| crystal | space group | case | theory | remark | result |
|---|---|---|---|---|---|
| Ni9Ge | P-1 | - | DFT (r2SCAN) | - | net magnetization 0.5 Bohr magnetons per atom |
| HfZn3 | Cmcm | (310) surface | DFT (r2SCAN) | - | electron work function 4.4 eV |
| Ca2RhO5 | Pna21 | - | hybrid DFT (HSE06) | - | theoretical minimum direct band gap 1.21 eV |
| GePt₄ | I4₁/amd | - | DFT (r2SCAN) | - | net magnetization 0.0 Bohr magnetons per atom |
| CuKMnS₂ | I4̄m2 | - | DFT (r2SCAN) | - | theoretical energy band gap 2.1 eV |
| In₂N₄W | P4₁22 | - | DFT (r2SCAN) | - | net magnetization 0.0 Bohr magnetons per atom |
| Li3Y2InF12 | I41/a | - | DFT (r2SCAN) | - | E_form -3.7 eV atom⁻¹ |
| NbCuAu3As3 | P3 | - | r2SCAN+rVV10 | - | net magnetization 0.0 Bohr magnetons per atom |
| MnAlF7 | C2221 | - | r2SCAN+U | the magnetic order is undecided | net magnetization 0.3 Bohr magnetons per atom |
| AsB₃P₂ | Imm2 | - | hybrid DFT (HSE06) | - | theoretical energy band gap 1.8 eV |
| Ca4TiO5 | P1 | - | r2SCAN+U | - | mass per unit volume 3.62 g/cc; ΔE vs. competing phases 65 meV/atom |
| Cu₉Fe₃Mg₈O₂₇Sb₄ | P1 | - | r2SCAN+U | - | net magnetization 0.1 Bohr magnetons per atom |
| Ba₂Ge₃Li | P6/mmm | - | DFT (r2SCAN) | - | volume 28 Å^3/atom |
| As₃CuKMn₃ | P4mm | - | DFT (r2SCAN) | - | shear modulus μ 19 GPa; elastic modulus (E) 49 GPa |
| S₅SbScSn | P2₁/m | - | HSE06+D3 | - | E_form -1.0 eV atom⁻¹ |
| IrO₅Sr₃ | Immm | - | DFT (r2SCAN) | - | volume 16 Å^3/atom |